- V_O + S near the interface of a-HfO2 on a-In2O3, 6.5 Å deep in a-In2O3, measured from interface 1: TASK (remark: one site in one model; shallow levels aren't counted) energetically favored charge state with the Fermi level at the top of the valence band of amorphous In2O3 2 e, q(EF = E_CBM), a-In2O3 0.00 e